First-principles data

O6 Rh1 Sc1 Sr2 (Fm-3m) was studied in r²SCAN, where its site-projected magnetic moment of Rh equals 0.91 μ_B and its site-projected magnetic moment of O equals 0.13 μ_B.

Bi1 S6 Tl3 Y2 (C2/m) was studied in r²SCAN shifted to the HSE06 gap with spin–orbit coupling, where its theoretical blueshift of the absorption onset from the bandgap equals 0.79 eV, its direct absorption edge (α = 10 μm⁻¹) equals 2.24 eV, its linear absorption coefficient (direct transitions, 589 nm) equals 3.7 per μm and its theoretical maximum power conversion efficiency of a 0.5 μm thick solar cell from direct absorption equals 12.4 %.

Cl9 Cs3 Mo2 (P63/mmc) was studied in r²SCAN with spin–orbit coupling, where its orbital moment per Mo atom (M ∥ c) equals -0.054 μ_B and its orbital magnetic moment of molybdenum with spins along [120] equals -0.050 μ_B.

Co1 H1 Na1 O7 P2 (P1) was studied in HSE, where its theoretical Eg^dir equals 5.05 eV.

Ir2 Mg2 Pt1 Y3 Zn1 (Amm2) was studied in r²SCAN, where its modulus of rigidity equals 35.9 GPa, its Young's modulus equals 96.5 GPa, its Poisson's ratio ν equals 0.34, its volumetric mass density equals 8.81 g/cm³, its bulk modulus (K) equals 103 GPa and its universal anisotropy equals 0.55.

Na7 O24 Si4 U5 (P-1) was studied in HSE, where its theoretical Eg^dir equals 2.36 eV.

Within r²SCAN, Fe5Co3 (Imm2) is found to have a volume magnetization μ0M of 2.46 T and a P(EF) of -29 %.

Br8 Sn1 V3 (R-3m) was studied in r²SCAN+U+rVV10, where its density-of-states mass of conduction electrons equals 9.4 m₀, its electron effective density of states (Nc) at 300 K equals 7.2e+20 cm^-3, its CB1–CB2 separation within the CBM spin channel equals 0.00 eV, its valence-band density-of-states effective mass equals 15 m₀, its effective DOS Nv (T = 300 K) equals 1.4e+21 cm^-3 and its ΔE to next VB (same spin) equals 0.41 eV.

Within r²SCAN, As2 Cs2 O8 Th1 (I41/amd) is found to have an elastic modulus c11 of 133 GPa, an elastic modulus c12 of 47.4 GPa, an elastic modulus c13 of 42.7 GPa, an elastic modulus c33 of 104 GPa, an elastic modulus c44 of 19.1 GPa and an elastic modulus c66 of 26.5 GPa.

Within r²SCAN, Cu3 Y3 Zn1 (C2/m) is found to have a product of resistivity and electron mean free path along the least favourable axis of 30.5 ×10⁻¹⁶ Ω m² and a spin polarization P of the electric current of -4 %.

Eu2Ta2O7Cl2 (C2/m) was studied in HSE, where its theoretical Eg^dir equals 2.77 eV.

Within r²SCAN+rVV10, AlSi2Te6 (C2/c) is found to have a Fermi-level DOS projected onto Al 3p orbitals (per eV per Al atom) of 0.038, a Fermi-level DOS projected onto Si 3p orbitals (per eV per Si atom) of 0.016, a Fermi-level DOS projected onto Te 5s orbitals (per eV per Te atom) of 0.003 and a Fermi-level DOS projected onto Te 5p orbitals (per eV per Te atom) of 0.40.

TiSnBi (Fddd) was studied in r²SCAN, where its DOS at EF with SOC equals 0.55 per eV per atom.

Within r²SCAN, Ag1 Mg4 Sr1 Zn2 (R-3m) is found to have a product of resistivity and electron mean free path along the least favourable axis of 27.1 ×10⁻¹⁶ Ω m².

Within r²SCAN+U, USiO4 (I41/amd) is found to have a m* of holes parallel to the (001) plane of 9.9 m₀.

Nd3FeO6 (Cmc21) was studied in HSE (remark: 4f moments left out), where its largest unsigned sphere-projected magnetic moment among iron sites equals 3.78 μ_B and its largest unsigned sphere-projected magnetic moment among oxygen sites equals 0.18 μ_B.